Relaxed structures from a DFT study of BCl3 adsorbed on α-cristobalite SiO2(101) with 4.9 OCH3 per nm²

They can include metastable forms and reference structures, such as a clean host or a free molecule. Learned potentials proposed many of the starting structures, and made any amorphous part.

A slab (BC8Cl3H32O64Si32), relaxed in r2SCAN+rVV10 with the first 40 atoms held:
140
Lattice="12.8567 0 0 -2.0524 12.6918 0 0 0 31" pbc="T T F"
H 7.08 2.814 5
H 3.353 5.987 5
H -0.375 9.16 5
H 8.755 12.333 5
H 1.73 0.184 5.474
H 10.859 3.357 5.474
H 7.132 6.53 5.474
H 3.405 9.703 5.474
O 5.86 1.102 6.332
O 2.133 4.275 6.332
O 11.262 7.448 6.332
O 7.535 10.621 6.332
Si 6.589 2.542 6.355
Si 2.862 5.715 6.355
Si -0.866 8.888 6.355
Si 8.264 12.061 6.355
Si 2.254 0.294 6.843
O 9.267 0.518 6.773
Si 11.383 3.467 6.843
O 5.539 3.691 6.773
Si 7.656 6.64 6.843
O 1.812 6.864 6.773
Si 3.929 9.813 6.843
O 10.941 10.037 6.773
O 0 2.816 6.898
O 9.129 5.989 6.898
O 5.402 9.162 6.898
O 1.675 12.335 6.898
Si 5.232 0.017 7.345
O 2.383 1.84 7.29
Si 1.505 3.19 7.345
O 11.512 5.013 7.29
Si 10.634 6.363 7.345
O 7.785 8.186 7.29
Si 6.907 9.536 7.345
O 4.058 11.358 7.29
O 7.806 2.577 7.414
O 4.078 5.75 7.414
O 0.351 8.923 7.414
O 9.48 12.096 7.414
Si 9.106 1.722 7.84
Si 5.376 4.886 7.847
Si 1.65 8.063 7.843
Si 10.78 11.237 7.847
O 10.409 2.675 7.866
O 6.674 5.85 7.864
O 2.951 9.024 7.865
O -0.774 12.194 7.866
O 5.242 0.672 8.826
O 1.528 3.864 8.806
O 10.673 7.004 8.828
O 6.897 10.151 8.845
O 8.929 1.126 9.33
O 5.206 4.236 9.314
O 1.472 7.455 9.325
O 10.603 10.64 9.336
Si 4.753 0.416 10.341
Si 1.062 3.599 10.325
O 9.397 5.299 10.322
Si 10.143 6.729 10.328
O 0.404 2.126 10.37
Si 6.428 9.904 10.368
O 2.019 11.648 10.383
O 5.666 8.494 10.484
O 11.106 0.642 10.783
Si 9.637 1.298 10.775
O 3.715 1.536 10.843
O 7.347 3.745 10.841
Si 5.874 4.397 10.78
O -0.016 4.709 10.775
O 3.595 6.938 10.85
Si 2.126 7.601 10.797
O 9.113 7.894 10.759
O -0.117 10.131 10.844
Si -1.595 10.785 10.807
O 5.393 11.067 10.835
O 6.032 5.968 11.117
O 9.76 2.84 11.218
O 2.281 9.159 11.208
O -1.45 12.333 11.241
O 6.045 0.509 11.32
Si 12.597 1.007 11.316
O 2.347 3.74 11.283
Si 8.835 4.165 11.329
Si 1.386 10.502 11.321
O 11.376 6.783 11.372
Si 5.1 7.258 11.357
O 7.697 10.002 11.357
O 8.698 0.491 11.822
Si 3.54 2.808 11.845
Si -0.189 5.931 11.828
O 1.142 6.857 11.835
Si 8.959 9.106 11.823
Si 5.275 12.368 11.771
O 4.913 3.671 11.853
O 10.309 10.003 11.85
O 12.583 1.597 12.818
O 8.865 4.761 12.826
O 1.449 11.061 12.837
O 5.125 7.621 12.933
H 4.282 9.925 12.857
O 3.076 2.396 13.321
O -0.471 5.429 13.334
O 8.616 8.595 13.313
H 5.996 9.974 13.415
O 4.985 11.81 13.363
H 4.148 0.629 13.646
C 4.986 10.343 13.566
H 0.625 3.694 13.706
H 6.681 6.452 13.682
H 9.876 6.976 13.684
H 11.131 0.493 13.835
H 9.697 3.132 13.84
C 12.166 0.826 13.944
C 5.674 6.777 13.949
H -0.063 10.118 13.914
C 9.392 4.165 14.014
H 1.535 9.335 14.002
C 1.016 10.297 13.961
Cl 7.009 1.731 14.12
C 0.495 4.703 14.101
H 1.46 5.217 14.1
H 5.039 5.902 14.105
C 9.549 7.909 14.147
H 10.761 12.646 14.076
C 3.569 1.379 14.186
H 10.257 4.744 14.338
H 10.42 8.538 14.348
H 4.652 10.174 14.583
H 2.712 0.888 14.65
B 5.158 12.688 14.66
H 12.239 1.461 14.827
H 8.618 4.177 14.781
H 5.718 7.36 14.869
H 1.251 10.867 14.858
H 4.196 1.824 14.956
H 0.124 4.647 15.125
H 9.046 7.686 15.088
Cl 6.827 12.322 15.319
Cl 3.84 12.194 15.84

A slab (BC8Cl3H32O64Si32), relaxed in r2SCAN+rVV10 with the first 40 atoms held:
140
Lattice="12.8567 0 0 -2.0524 12.6918 0 0 0 31" pbc="T T F"
H 7.08 2.814 5
H 3.353 5.987 5
H -0.375 9.16 5
H 8.755 12.333 5
H 1.73 0.184 5.474
H 10.859 3.357 5.474
H 7.132 6.53 5.474
H 3.405 9.703 5.474
O 5.86 1.102 6.332
O 2.133 4.275 6.332
O 11.262 7.448 6.332
O 7.535 10.621 6.332
Si 6.589 2.542 6.355
Si 2.862 5.715 6.355
Si -0.866 8.888 6.355
Si 8.264 12.061 6.355
Si 2.254 0.294 6.843
O 9.267 0.518 6.773
Si 11.383 3.467 6.843
O 5.539 3.691 6.773
Si 7.656 6.64 6.843
O 1.812 6.864 6.773
Si 3.929 9.813 6.843
O 10.941 10.037 6.773
O 0 2.816 6.898
O 9.129 5.989 6.898
O 5.402 9.162 6.898
O 1.675 12.335 6.898
Si 5.232 0.017 7.345
O 2.383 1.84 7.29
Si 1.505 3.19 7.345
O 11.512 5.013 7.29
Si 10.634 6.363 7.345
O 7.785 8.186 7.29
Si 6.907 9.536 7.345
O 4.058 11.358 7.29
O 7.806 2.577 7.414
O 4.078 5.75 7.414
O 0.351 8.923 7.414
O 9.48 12.096 7.414
Si 9.105 1.722 7.839
Si 5.376 4.887 7.845
Si 1.651 8.064 7.845
Si 10.78 11.237 7.847
O 10.409 2.674 7.866
O 6.675 5.85 7.864
O 2.953 9.023 7.865
O -0.774 12.193 7.866
O 5.259 0.676 8.815
O 1.546 3.838 8.824
O 10.664 7 8.829
O 6.885 10.157 8.846
O 8.918 1.124 9.327
O 5.195 4.244 9.313
O 1.474 7.466 9.332
O 10.596 10.641 9.336
Si 4.727 0.408 10.31
O 0.331 2.124 10.349
Si 1.041 3.574 10.334
O 9.362 5.305 10.324
Si 10.119 6.729 10.325
O 1.998 11.637 10.329
Si 6.406 9.912 10.368
O 5.643 8.501 10.467
O 3.678 1.547 10.739
O 9.095 7.9 10.75
O 11.063 0.624 10.815
Si 9.604 1.3 10.78
Si 5.845 4.408 10.785
O -0.015 4.715 10.763
Si 2.107 7.62 10.813
Si -1.615 10.79 10.812
O 7.314 3.748 10.86
O 3.575 6.952 10.889
O -0.137 10.139 10.863
O 5.372 11.07 10.853
O 6.008 5.976 11.128
O 9.736 2.847 11.208
O 2.256 9.176 11.23
O -1.479 12.339 11.245
O 5.999 0.508 11.307
Si 12.559 1.006 11.319
Si 8.808 4.168 11.333
Si 1.369 10.528 11.317
O 2.28 3.649 11.364
O 11.351 6.774 11.37
Si 5.089 7.277 11.364
O 7.671 9.999 11.364
O 8.647 0.518 11.826
Si 3.543 2.742 11.824
O 4.859 3.69 11.843
Si -0.206 5.931 11.817
O 1.116 6.866 11.839
Si 8.937 9.105 11.822
Si 5.231 12.382 11.772
O 10.283 10.006 11.851
O 12.559 1.611 12.817
O 8.852 4.756 12.832
O 1.445 11.152 12.802
O 5.152 7.667 12.933
H 4.258 9.948 12.958
O 3.306 2.082 13.267
O -0.492 5.42 13.322
O 8.598 8.581 13.309
O 4.936 11.864 13.373
H 5.986 10.053 13.455
C 4.975 10.408 13.628
H 0.572 3.679 13.712
H 6.662 6.418 13.651
H 9.868 6.964 13.657
H 11.191 0.378 13.807
H 9.609 3.084 13.835
H -0.179 10.316 13.804
C 12.172 0.837 13.954
Cl 6.828 1.818 14.027
C 9.359 4.131 14.014
C 5.703 6.84 13.958
C 0.886 10.524 13.951
C 0.473 4.7 14.087
H 1.447 5.198 14.054
C 9.529 7.884 14.136
H 0.056 0.058 14.155
H 5.013 6.029 14.206
H 1.405 9.587 14.173
H 10.253 4.667 14.332
H 10.394 8.516 14.358
C 3.497 2.678 14.542
H 4.16 3.545 14.484
B 7.056 0.111 14.637
H 4.678 10.267 14.66
H 12.117 1.508 14.811
H 8.593 4.177 14.787
H 5.853 7.464 14.839
H 1.009 11.205 14.791
H 2.531 2.984 14.951
H 0.126 4.675 15.121
H 9.02 7.637 15.067
H 3.953 1.939 15.199
Cl 6.652 12.526 15.393
Cl 3.637 12.311 15.757

A slab (BC8Cl3H32O64Si32), relaxed in r2SCAN+rVV10 with the first 40 atoms held:
140
Lattice="12.8567 0 0 -2.0524 12.6918 0 0 0 31" pbc="T T F"
H 7.08 2.814 5
H 3.353 5.987 5
H -0.375 9.16 5
H 8.755 12.333 5
H 1.73 0.184 5.474
H 10.859 3.357 5.474
H 7.132 6.53 5.474
H 3.405 9.703 5.474
O 5.86 1.102 6.332
O 2.133 4.275 6.332
O 11.262 7.448 6.332
O 7.535 10.621 6.332
Si 6.589 2.542 6.355
Si 2.862 5.715 6.355
Si -0.866 8.888 6.355
Si 8.264 12.061 6.355
Si 2.254 0.294 6.843
O 9.267 0.518 6.773
Si 11.383 3.467 6.843
O 5.539 3.691 6.773
Si 7.656 6.64 6.843
O 1.812 6.864 6.773
Si 3.929 9.813 6.843
O 10.941 10.037 6.773
O 0 2.816 6.898
O 9.129 5.989 6.898
O 5.402 9.162 6.898
O 1.675 12.335 6.898
Si 5.232 0.017 7.345
O 2.383 1.84 7.29
Si 1.505 3.19 7.345
O 11.512 5.013 7.29
Si 10.634 6.363 7.345
O 7.785 8.186 7.29
Si 6.907 9.536 7.345
O 4.058 11.358 7.29
O 7.806 2.577 7.414
O 4.078 5.75 7.414
O 0.351 8.923 7.414
O 9.48 12.096 7.414
Si 9.105 1.722 7.84
Si 5.376 4.887 7.845
Si 1.651 8.064 7.845
Si 10.78 11.237 7.846
O 10.409 2.674 7.866
O 6.675 5.85 7.864
O 2.953 9.022 7.865
O -0.774 12.193 7.866
O 5.26 0.677 8.814
O 1.546 3.84 8.823
O 10.663 6.999 8.83
O 6.885 10.157 8.846
O 8.92 1.121 9.326
O 5.197 4.243 9.312
O 1.474 7.468 9.333
O 10.596 10.64 9.334
Si 4.723 0.41 10.308
O 0.316 2.132 10.34
Si 1.035 3.578 10.331
O 9.353 5.312 10.327
Si 10.116 6.734 10.325
O 1.992 11.64 10.326
Si 6.403 9.914 10.367
O 5.637 8.503 10.466
O 3.675 1.551 10.733
O 9.095 7.909 10.747
O 11.061 0.624 10.824
Si 9.602 1.302 10.781
Si 5.842 4.41 10.786
O -0.016 4.724 10.759
Si 2.104 7.623 10.815
Si -1.616 10.795 10.811
O 7.311 3.749 10.869
O 3.571 6.954 10.893
O -0.14 10.141 10.867
O 5.37 11.074 10.85
O 6.005 5.979 11.126
O 9.736 2.85 11.201
O 2.255 9.179 11.23
O -1.476 12.346 11.236
O 5.992 0.509 11.309
Si 12.558 1.011 11.316
Si 8.807 4.17 11.334
Si 1.367 10.532 11.317
O 2.27 3.647 11.367
O 11.347 6.778 11.372
Si 5.085 7.28 11.365
O 7.665 10.001 11.367
O 8.64 0.524 11.826
Si 3.538 2.743 11.822
O 4.851 3.695 11.841
Si -0.21 5.935 11.817
O 1.111 6.873 11.841
Si 8.936 9.112 11.821
O 10.279 10.019 11.85
Si 5.227 12.385 11.771
O 12.574 1.617 12.814
O 8.861 4.752 12.836
O 1.445 11.159 12.801
O 5.152 7.67 12.933
H 4.255 9.951 12.953
O 3.308 2.078 13.264
O -0.496 5.422 13.322
O 8.607 8.59 13.311
O 4.934 11.865 13.372
H 5.982 10.052 13.452
H 6.647 6.4 13.645
C 4.971 10.409 13.624
H 0.584 3.69 13.709
H 9.785 6.92 13.708
H 9.628 3.075 13.824
H -0.175 10.335 13.818
H 11.326 0.314 13.87
C 12.289 0.824 13.966
Cl 6.823 1.817 14.028
C 9.364 4.117 14.014
C 5.704 6.85 13.963
C 0.893 10.535 13.956
H 0.223 0.086 14.125
C 0.468 4.707 14.091
H 1.437 5.216 14.073
C 9.551 7.899 14.129
H 4.999 6.061 14.239
H 10.474 8.477 14.231
H 1.407 9.593 14.172
H 10.249 4.658 14.346
C 3.502 2.674 14.539
H 4.171 3.537 14.481
B 7.068 0.111 14.636
H 4.672 10.268 14.656
H 12.243 1.491 14.826
H 8.591 4.145 14.782
H 5.888 7.487 14.828
H 1.029 11.215 14.794
H 2.539 2.986 14.949
H 0.109 4.668 15.12
H 9.101 7.771 15.113
H 3.955 1.933 15.196
Cl 6.674 12.534 15.37
Cl 3.665 12.307 15.774

A slab (BC8Cl3H32O64Si32), relaxed in r2SCAN+rVV10 with the first 40 atoms held:
140
Lattice="12.8567 0 0 -2.0524 12.6918 0 0 0 31" pbc="T T F"
H 7.08 2.814 5
H 3.353 5.987 5
H -0.375 9.16 5
H 8.755 12.333 5
H 1.73 0.184 5.474
H 10.859 3.357 5.474
H 7.132 6.53 5.474
H 3.405 9.703 5.474
O 5.86 1.102 6.332
O 2.133 4.275 6.332
O 11.262 7.448 6.332
O 7.535 10.621 6.332
Si 6.589 2.542 6.355
Si 2.862 5.715 6.355
Si -0.866 8.888 6.355
Si 8.264 12.061 6.355
Si 2.254 0.294 6.843
O 9.267 0.518 6.773
Si 11.383 3.467 6.843
O 5.539 3.691 6.773
Si 7.656 6.64 6.843
O 1.812 6.864 6.773
Si 3.929 9.813 6.843
O 10.941 10.037 6.773
O 0 2.816 6.898
O 9.129 5.989 6.898
O 5.402 9.162 6.898
O 1.675 12.335 6.898
Si 5.232 0.017 7.345
O 2.383 1.84 7.29
Si 1.505 3.19 7.345
O 11.512 5.013 7.29
Si 10.634 6.363 7.345
O 7.785 8.186 7.29
Si 6.907 9.536 7.345
O 4.058 11.358 7.29
O 7.806 2.577 7.414
O 4.078 5.75 7.414
O 0.351 8.923 7.414
O 9.48 12.096 7.414
Si 9.103 1.717 7.842
Si 5.377 4.891 7.847
Si 1.645 8.064 7.84
Si 10.781 11.24 7.844
O 10.406 2.673 7.866
O 6.679 5.85 7.865
O 2.953 9.015 7.868
O -0.773 12.195 7.864
O 5.26 0.644 8.835
O 1.565 3.841 8.82
O 10.651 6.986 8.841
O 6.942 10.155 8.841
O 8.898 1.092 9.314
O 5.198 4.299 9.338
O 1.403 7.456 9.313
O 10.599 10.656 9.335
O 0.204 2.131 10.222
Si 4.71 0.376 10.328
Si 0.97 3.554 10.289
O 9.307 5.314 10.328
Si 10.1 6.722 10.336
O 5.629 8.463 10.329
Si 6.39 9.89 10.334
O 1.91 11.636 10.336
O 3.673 1.538 10.743
O -0.063 4.724 10.684
Si 9.528 1.261 10.791
Si 5.782 4.453 10.839
O 3.503 6.921 10.814
Si 2.037 7.599 10.788
O 9.087 7.902 10.773
Si -1.645 10.837 10.821
O 5.36 11.058 10.754
O 10.998 0.598 10.869
O -0.185 10.158 10.922
O 7.253 3.803 10.963
O 9.671 2.824 11.166
O 2.202 9.148 11.209
O -1.499 12.395 11.231
Si 12.503 1.041 11.271
Si 8.788 4.164 11.337
O 5.895 6.011 11.27
Si 4.986 7.349 11.295
Si 1.338 10.509 11.34
O 5.935 0.426 11.382
O 2.161 3.571 11.38
O 11.314 6.734 11.402
O 7.593 9.911 11.413
O 8.553 0.51 11.836
Si 3.468 2.733 11.819
O 4.778 3.687 11.843
Si -0.238 5.881 11.805
O 1.077 6.834 11.837
Si 8.936 9.112 11.84
O 10.204 10.102 11.838
Si 5.178 12.266 11.821
O -0.283 1.745 12.727
O 8.948 4.709 12.849
O 4.946 7.985 12.789
O 1.459 11.067 12.855
H 7.574 6.984 12.983
O 3.186 2.197 13.316
O -0.48 5.275 13.28
O 4.901 11.743 13.325
O 8.847 8.6 13.374
H 4.332 0.512 13.733
H 10.299 3.371 13.693
H 0.851 3.748 13.748
H 3.325 7.086 13.737
C 7.975 7.561 13.817
H 2.904 9.955 13.844
H 5.984 10.027 13.763
C 4.394 7.269 13.888
H 11.888 0.26 14.022
H 0.789 0.561 14.043
C 12.663 1.028 13.952
C 9.405 3.941 13.957
H 4.902 6.31 14.03
C 1.861 10.258 13.959
C 4.171 1.526 14.102
H 5.12 2.07 14.087
C 0.535 4.726 14.113
H 1.225 9.372 14.052
C 5.876 11.058 14.108
H 6.848 11.556 14.056
H 1.405 5.389 14.158
H 8.623 3.258 14.301
H 7.153 7.998 14.385
H 8.544 6.886 14.455
H 12.529 1.74 14.767
H 9.658 4.635 14.759
H 4.523 7.876 14.784
H 1.757 10.86 14.862
Cl -1.594 10.521 14.977
H 3.801 1.485 15.127
H 0.118 4.625 15.116
Cl 11.37 7.515 15.095
H 5.532 11.061 15.142
B 10.587 9.009 15.515
Cl 9.226 9.016 16.613

A slab (BC8Cl3H32O64Si32), relaxed in r2SCAN+rVV10 with the first 40 atoms held:
140
Lattice="12.8567 0 0 -2.0524 12.6918 0 0 0 31" pbc="T T F"
H 7.08 2.814 5
H 3.353 5.987 5
H -0.375 9.16 5
H 8.755 12.333 5
H 1.73 0.184 5.474
H 10.859 3.357 5.474
H 7.132 6.53 5.474
H 3.405 9.703 5.474
O 5.86 1.102 6.332
O 2.133 4.275 6.332
O 11.262 7.448 6.332
O 7.535 10.621 6.332
Si 6.589 2.542 6.355
Si 2.862 5.715 6.355
Si -0.866 8.888 6.355
Si 8.264 12.061 6.355
Si 2.254 0.294 6.843
O 9.267 0.518 6.773
Si 11.383 3.467 6.843
O 5.539 3.691 6.773
Si 7.656 6.64 6.843
O 1.812 6.864 6.773
Si 3.929 9.813 6.843
O 10.941 10.037 6.773
O 0 2.816 6.898
O 9.129 5.989 6.898
O 5.402 9.162 6.898
O 1.675 12.335 6.898
Si 5.232 0.017 7.345
O 2.383 1.84 7.29
Si 1.505 3.19 7.345
O 11.512 5.013 7.29
Si 10.634 6.363 7.345
O 7.785 8.186 7.29
Si 6.907 9.536 7.345
O 4.058 11.358 7.29
O 7.806 2.577 7.414
O 4.078 5.75 7.414
O 0.351 8.923 7.414
O 9.48 12.096 7.414
Si 9.106 1.717 7.848
Si 5.374 4.893 7.843
Si 1.649 8.064 7.838
Si 10.78 11.238 7.844
O 10.408 2.675 7.865
O 6.681 5.843 7.866
O 2.951 9.02 7.865
O -0.776 12.196 7.865
O 5.261 0.649 8.833
O 1.52 3.801 8.842
O 10.677 7 8.83
O 6.936 10.176 8.829
O 8.934 1.115 9.334
O 5.142 4.312 9.329
O 1.445 7.442 9.309
O 10.595 10.64 9.331
Si 4.675 0.401 10.316
Si 0.97 3.574 10.341
O 9.365 5.297 10.297
Si 10.103 6.732 10.314
O 5.599 8.482 10.283
Si 6.364 9.908 10.313
O 1.823 11.688 10.305
O 0.214 2.142 10.397
O 3.669 1.595 10.716
O -0.054 4.757 10.731
O 9.054 7.89 10.707
O 5.337 11.079 10.728
Si 9.492 1.305 10.842
O 7.231 3.794 10.848
Si 5.768 4.47 10.809
Si 2.069 7.635 10.785
Si -1.673 10.787 10.828
O 3.527 6.953 10.886
O 10.964 0.655 11.004
O -0.199 10.143 10.955
O 2.232 9.202 11.135
O 9.621 2.864 11.225
O 5.923 6.022 11.243
Si 8.731 4.208 11.298
Si 5.035 7.372 11.308
Si 1.332 10.53 11.313
O -1.555 12.346 11.251
O 5.872 0.4 11.4
Si 12.489 1.004 11.375
O 2.186 3.63 11.401
O 11.301 6.767 11.399
O 7.573 9.928 11.383
O 8.481 0.545 11.837
Si 3.484 2.766 11.822
Si -0.23 5.948 11.819
O 1.065 6.924 11.828
Si 8.868 9.067 11.809
O 10.197 9.996 11.824
Si 5.138 12.262 11.82
O 4.8 3.712 11.854
O 8.732 4.851 12.783
O 5.098 8.025 12.787
O 1.498 11.066 12.833
O -0.179 1.535 12.906
O 3.197 2.207 13.305
O -0.428 5.396 13.323
O 8.584 8.495 13.289
O 4.889 11.711 13.316
H 4.376 0.548 13.736
H 2.957 9.843 13.673
H 7.897 3.229 13.808
C 7.936 4.322 13.838
H 6.917 4.713 13.775
H 9.708 6.833 13.825
H 6.193 10.152 13.776
C 1.978 10.263 13.91
H -1.07 10.386 13.873
H 1.324 4.48 13.988
H 4.769 6.32 13.953
C 5.274 7.29 13.993
H 10.529 8.397 14.039
H -0.837 12.148 14.006
C 4.153 1.542 14.127
B 12.183 1.798 14.112
C 9.57 7.876 14.114
H 1.277 9.452 14.134
C 5.927 11.152 14.126
H 6.817 11.787 14.111
H 5.081 2.118 14.191
H 6.34 7.139 14.178
C 0.633 5.278 14.27
Cl 10.464 2.057 14.392
H 1.185 6.218 14.351
C -1.215 11.259 14.503
H 8.382 4.629 14.784
H 4.848 7.875 14.809
H 2.07 10.908 14.784
Cl 9.885 11.453 14.768
H 3.718 1.453 15.123
H 9.223 7.936 15.145
H 5.55 11.093 15.147
H 0.188 5.034 15.233
Cl 0.424 1.98 15.482
H -0.741 11.128 15.471

A slab (C8H32O64Si32), relaxed in r2SCAN+rVV10 with the first 40 atoms held:
136
Lattice="12.8567 0 0 -2.0524 12.6918 0 0 0 27" pbc="T T F"
H 7.08 2.814 5
H 3.353 5.987 5
H -0.375 9.16 5
H 8.755 12.333 5
H 1.73 0.184 5.474
H 10.859 3.357 5.474
H 7.132 6.53 5.474
H 3.405 9.703 5.474
O 5.86 1.102 6.332
O 2.133 4.275 6.332
O 11.262 7.448 6.332
O 7.535 10.621 6.332
Si 6.589 2.542 6.355
Si 2.862 5.715 6.355
Si -0.866 8.888 6.355
Si 8.264 12.061 6.355
Si 2.254 0.294 6.843
O 9.267 0.518 6.773
Si 11.383 3.467 6.843
O 5.539 3.691 6.773
Si 7.656 6.64 6.843
O 1.812 6.864 6.773
Si 3.929 9.813 6.843
O 10.941 10.037 6.773
O 0 2.816 6.898
O 9.129 5.989 6.898
O 5.402 9.162 6.898
O 1.675 12.335 6.898
Si 5.232 0.017 7.345
O 2.383 1.84 7.29
Si 1.505 3.19 7.345
O 11.512 5.013 7.29
Si 10.634 6.363 7.345
O 7.785 8.186 7.29
Si 6.907 9.536 7.345
O 4.058 11.358 7.29
O 7.806 2.577 7.414
O 4.078 5.75 7.414
O 0.351 8.923 7.414
O 9.48 12.096 7.414
Si 9.104 1.719 7.839
Si 5.376 4.89 7.843
Si 1.651 8.064 7.847
Si 10.776 11.237 7.842
O 10.408 2.673 7.866
O 6.678 5.847 7.865
O 2.952 9.022 7.865
O -0.774 12.19 7.867
O 5.272 0.644 8.836
O 1.541 3.826 8.83
O 10.676 7.004 8.828
O 6.925 10.168 8.836
O 8.9 1.109 9.315
O 5.184 4.266 9.317
O 1.469 7.469 9.336
O 10.554 10.64 9.324
Si 4.746 0.377 10.339
O 0.283 2.107 10.33
Si 1.009 3.55 10.328
O 9.352 5.309 10.294
Si 10.119 6.73 10.316
O 5.627 8.482 10.34
Si 6.393 9.904 10.339
O 1.952 11.632 10.339
O 9.089 7.892 10.74
O 11.014 0.599 10.832
Si 9.552 1.282 10.781
O 3.706 1.532 10.769
Si 5.826 4.428 10.792
O -0.039 4.697 10.755
Si 2.082 7.616 10.826
O -0.189 10.117 10.819
Si -1.661 10.783 10.797
O 5.367 11.066 10.787
O 7.295 3.763 10.864
O 3.557 6.968 10.916
O 9.72 2.841 11.169
O 5.972 5.99 11.172
O -1.513 12.33 11.238
Si 12.513 0.991 11.304
Si 8.805 4.167 11.29
Si 5.082 7.329 11.327
O 2.195 9.171 11.262
Si 1.302 10.518 11.299
O 5.964 0.418 11.399
O 2.237 3.607 11.375
O 11.336 6.756 11.378
O 7.625 9.945 11.382
O 8.576 0.56 11.837
Si 3.526 2.748 11.826
O 4.853 3.679 11.838
Si -0.226 5.903 11.822
O 1.097 6.839 11.842
Si 8.91 9.083 11.825
O 10.244 10.009 11.846
Si 5.232 12.283 11.851
O 12.529 1.603 12.804
O 8.887 4.743 12.803
O 5.202 7.865 12.848
O 1.283 11.14 12.798
H 3.915 10.118 13.147
O 3.241 2.242 13.333
O -0.512 5.376 13.322
O 8.634 8.537 13.318
O 5.14 11.8 13.383
H 0.61 3.669 13.731
H 6.555 6.565 13.746
H 9.774 6.842 13.715
H -0.314 10.175 13.723
H 4.287 0.5 13.753
H 11.129 0.49 13.874
C 12.168 0.827 13.941
H 10.192 3.515 13.852
C 9.184 3.929 13.934
C 0.738 10.424 13.899
C 4.317 10.775 13.92
H 8.463 3.112 14.034
C 5.607 7.065 13.954
H 10.769 12.646 14.039
C 4.204 1.53 14.105
H 5.187 2.008 14.052
C 0.467 4.686 14.101
H 1.426 5.212 14.081
C 9.611 7.851 14.097
H 10.564 8.389 14.097
H 1.295 9.499 14.08
H 4.845 6.316 14.192
H 3.49 11.225 14.474
H 4.923 10.172 14.597
H 12.283 1.456 14.823
H 9.129 4.562 14.819
H 5.738 7.727 14.809
H 0.806 11.061 14.781
H 3.865 1.533 15.141
H 0.104 4.651 15.128
H 9.236 7.797 15.12

A slab (C8H32O64Si32), relaxed in r2SCAN+rVV10 with the first 40 atoms held:
136
Lattice="12.8567 0 0 -2.0524 12.6918 0 0 0 27" pbc="T T F"
H 7.08 2.814 5
H 3.353 5.987 5
H -0.375 9.16 5
H 8.755 12.333 5
H 1.73 0.184 5.474
H 10.859 3.357 5.474
H 7.132 6.53 5.474
H 3.405 9.703 5.474
O 5.86 1.102 6.332
O 2.133 4.275 6.332
O 11.262 7.448 6.332
O 7.535 10.621 6.332
Si 6.589 2.542 6.355
Si 2.862 5.715 6.355
Si -0.866 8.888 6.355
Si 8.264 12.061 6.355
Si 2.254 0.294 6.843
O 9.267 0.518 6.773
Si 11.383 3.467 6.843
O 5.539 3.691 6.773
Si 7.656 6.64 6.843
O 1.812 6.864 6.773
Si 3.929 9.813 6.843
O 10.941 10.037 6.773
O 0 2.816 6.898
O 9.129 5.989 6.898
O 5.402 9.162 6.898
O 1.675 12.335 6.898
Si 5.232 0.017 7.345
O 2.383 1.84 7.29
Si 1.505 3.19 7.345
O 11.512 5.013 7.29
Si 10.634 6.363 7.345
O 7.785 8.186 7.29
Si 6.907 9.536 7.345
O 4.058 11.358 7.29
O 7.806 2.577 7.414
O 4.078 5.75 7.414
O 0.351 8.923 7.414
O 9.48 12.096 7.414
Si 9.104 1.718 7.844
Si 5.377 4.891 7.844
Si 1.65 8.064 7.844
Si 10.779 11.237 7.844
O 10.407 2.675 7.865
O 6.679 5.848 7.865
O 2.952 9.021 7.865
O -0.775 12.193 7.865
O 5.26 0.654 8.83
O 1.532 3.826 8.831
O 10.661 7 8.831
O 6.934 10.173 8.83
O 8.911 1.114 9.327
O 5.185 4.289 9.328
O 1.457 7.462 9.328
O 10.585 10.634 9.327
Si 4.69 0.408 10.319
O 0.186 2.163 10.321
Si 0.962 3.581 10.319
O 9.316 5.336 10.321
Si 10.091 6.754 10.319
O 5.59 8.509 10.32
Si 6.364 9.927 10.319
O 1.862 11.682 10.319
O 3.671 1.59 10.723
O -0.056 4.763 10.723
O 9.073 7.936 10.724
O 5.345 11.109 10.724
Si 9.519 1.292 10.814
Si 5.792 4.467 10.815
Si 2.065 7.641 10.815
Si -1.663 10.812 10.814
O 10.984 0.624 10.921
O 7.257 3.799 10.924
O 3.53 6.973 10.923
O -0.198 10.143 10.919
O 9.669 2.855 11.197
O 5.94 6.029 11.2
O 2.212 9.203 11.201
O -1.514 12.374 11.198
Si 12.501 1.022 11.324
Si 8.775 4.195 11.325
Si 5.047 7.37 11.325
Si 1.318 10.543 11.322
O 5.901 0.446 11.387
O 2.173 3.618 11.388
O 11.303 6.792 11.387
O 7.577 9.966 11.386
O 8.52 0.553 11.844
Si 3.48 2.774 11.813
O 4.792 3.726 11.844
Si -0.247 5.948 11.813
O 1.065 6.899 11.844
Si 8.882 9.121 11.813
O 10.195 10.072 11.844
Si 5.155 12.294 11.814
O -0.245 1.604 12.832
O 8.89 4.775 12.833
O 5.16 7.955 12.832
O 1.427 11.13 12.829
O 3.206 2.224 13.307
O -0.522 5.398 13.307
O 8.605 8.572 13.307
O 4.878 11.744 13.307
H 4.387 0.562 13.725
H 0.652 3.731 13.723
H 9.781 6.905 13.718
H 6.063 10.083 13.72
H 1.02 0.301 13.842
H 10.161 3.463 13.825
H 6.404 6.63 13.84
H 2.664 9.819 13.862
C 0.056 0.8 13.968
C 9.206 3.974 13.967
C 5.454 7.153 13.971
C 1.701 10.324 13.97
H 12.134 0.049 14.134
C 4.2 1.571 14.096
H 5.137 2.135 14.089
C 0.47 4.741 14.094
H 1.41 5.3 14.086
C 9.596 7.912 14.095
H 10.534 8.473 14.094
H 0.915 9.579 14.124
C 5.871 11.089 14.096
H 6.807 11.655 14.097
H 8.422 3.234 14.155
H 4.66 6.423 14.153
H 0.106 1.459 14.834
H 9.283 4.637 14.829
H 5.53 7.818 14.831
H 1.741 10.984 14.838
H 3.825 1.518 15.118
H 0.097 4.69 15.117
H 9.218 7.854 15.116
H 5.492 11.029 15.117
